Computed values

Crystal; Space group; Case; Functional; Remark; Result
low-cristobalite SiO₂(101) (single-silanol coverage: 4.9 nm⁻²); -; band of the O-H stretch of weakly hydrogen-bonded OH bonded to Si (one mode per cell) at the reacting site before the step O-H* + Ru(EtCp)(dmpd) → O-Ru(EtCp)* + Hdmpd (dmpd = 2,4-dimethylpentadienyl), 1.6 nm² cell; r²SCAN+rVV10; -; "mean bond length ⟨r⟩ of the stretching bonds 0.968 Å; axial component of the bond's Cartesian interatomic force constant 47.1 eV/Å²; H···O hydrogen bond distance 2.30 Å"
interstitial C at the asymmetric 40.5° grain boundary (5 -14 3)/(-5 -13 6) (Σ23) in bcc Mo; -; site ranked 34 of 82 from the most stable by a learned potential, 0.66 solute atoms per nm²; r²SCAN + Landauer transport; this method missed its lab check on pure metals' clean boundaries; "impurity-induced excess boundary resistance (resistance × area) 0.062 fΩ m²; areal resistance 0.990 fΩ m²; electron reflection coefficient R (mean), (5 1̄4 3) side incidence 55.0 %; electron reflection coefficient R (mean), (5̄ 1̄3 6) side incidence 54.3 %; Landauer conductance divided by cross-sectional area 0.5523 ×10¹⁵ S/m²"
reaction Sc(MeCp)2* → Sc(cyclo[C(CH2)CHCHCHCH])(MeCp)* + H* on Al/Sc-terminated Al3Sc(111); -; -; optB88-vdW//rev-vdW-DF2; this method puts whole depositions too far uphill; ΔE_rxn (species adsorbed separately) 0.05 eV
the gas-phase dissociation CH3CHFCH3 → CH3CHF + CH3; -; parent molecule: 2-fluoropropane; CCSD(T)//ωB97X-D3(BJ); not checked against measurements; bond dissociation energy D_0 3.89 eV
the gas-phase dissociative ionization e⁻ + VOBr3 → VBr3⁺ + O + 2 e⁻; -; -; B2GP-PLYP-D3(BJ)//ωB97X-D3(BJ); not checked against measurements; thermodynamic threshold (T = 0 K) 15.07 eV
C (carbon); Fd3̄m; in shear on (111) along [1-10], other stresses relaxed; r2SCAN; -; frequency of the softest non-translational phonon mode in a small supercell under 28% shear strain (negative values denote imaginary modes) 15.72 THz
CuAl2; I4/mcm; N migration by the interstitial mechanism, at the highest saddle for diffusion along [001], N next to 5 Al; r2SCAN; -; "d_min(N-Al) 1.88 Å; d(N–nearest ideal Al site) 1.68 Å; jump length of N 2.40 Å"
surface reaction Ta(CH₃)₃Cl(ads) + Al(CH₃)₂Cl₂(ads) → Ta(CH₃)₄Cl(ads) + Al(CH₃)Cl₂(ads) on Al-terminated Al₃Ta(110); -; -; RPBE//rev-vdW-DF2; "the saddle is only one stage's, and another may be higher; DFT didn't follow the whole path"; activation energy relative to the separately adsorbed reactants 2.17 eV
(001)-oriented SrRuO₃/P4mm-PbTiO₃/SrRuO₃ heterostructure with SrO-terminated electrodes under short-circuit boundary conditions; -; 17 cation planes thick, ending in TiO2, at -1% biaxial strain, cubic perovskite SrRuO3 strained to fit the film, abrupt single-domain model; r²SCAN+rVV10; not checked against measurements; "min. principal electrode strain for lattice matching to the film (tensile > 0) -2.0 %; first principal strain ε_1 of the electrode lattice-matched to the film (tension positive) -2.0 %"
dissociation step *CH₂CNCH₂ → *CH₂CN + *CH₂ on the (111) facet of Cu; -; -; optB88-vdW//rev-vdW-DF2; not checked against measurements; ΔE_rxn (species adsorbed separately) 0.67 eV
a-HfO₂ (6.7 OH/nm²); -; "reaction [C6H13S]* + HfCl4 → Cl* + [C6H13S]HfCl3 at a full inhibitor layer of hexanethiol (bound by HexSH + OH* → C6H13S* + H2O; 4.2 per nm²), 1.19 nm² cell"; rev-vdW-DF2//r²SCAN+rVV10; "not checked against measurements; in the adsorbed product the ligand only bridges to the surface; one patch of a glass that a learned potential made; other bonds change too"; ΔE, separated reactants → adsorbed products -0.27 eV
gaseous WCp(CO)⁺; -; triplet, cation of: carbonyl(cyclopentadienyl)tungsten; ωB97X-D3(BJ); -; "min. W-C distance (centre to ligand) 2.021 Å; largest W–C separation between centre and ligand 2.332 Å; θ(C-W-Cp) 114 degrees"
Y-doped wurtzite Ga₀.₇₅Sc₀.₂₅N with Y on 8.33% of cation sites; -; stress-free, one quasi-random Ga32Sc12Y4N48 cell, uniform polarization reversal through the layered hexagonal structure; r²SCAN+rVV10; not checked against measurements; "polarisation switching barrier 219.8 meV per formula unit; ΔE between final and initial polarization states, E_final − E_initial, with dopants kept on their original sites 9.3 meV per formula unit"
HCN adsorbed on Al-terminated γ-TiAl(110); -; -; r²SCAN+rVV10//rev-vdW-DF2; "the same calculation in rev-vdW-DF2 missed its lab check on binding energies; the slab's lower magnetic state isn't used"; "G_ads (harmonic), 10 Pa, 200 °C -1.38 eV; G_ads (harmonic), 10 Pa, 300 °C -1.12 eV; G_ads (harmonic), 10 Pa, 400 °C -0.86 eV"
O vacancy with added 2 F near the interface of HfO2 on Si(001); -; 0.3 Å into the amorphous HfO2 from interface 1, the upper (001) face of Si against HfO2; HSE06; "one site in one model; the defect moves or rebonds away from this site; a nearby site is lower; not checked against measurements"; "ΔE_rxn for passivation (ref. molecular F₂, E_F at Si midgap, neg. = exothermic) -8.13 eV; passivation reaction energy (negative if exothermic) from 2 HF, releasing H2 (Fermi level at mid-gap of Si) -2.32 eV"
a-Si₃N₄ surface model with NH₂ and NH terminations (areal densities of 4.3 and 4.3 nm⁻², respectively); -; band of the symmetric N-H stretch of weakly hydrogen-bonded NH2 bonded to Si (one mode per cell), 1.2 nm² cell; r²SCAN+rVV10; one small patch, and a learned potential made the glass; "mean bond length ⟨r⟩ of the stretching bonds 1.017 Å; axial component of the bond's Cartesian interatomic force constant 39.8 eV/Å²; H···N hydrogen bond distance 2.34 Å"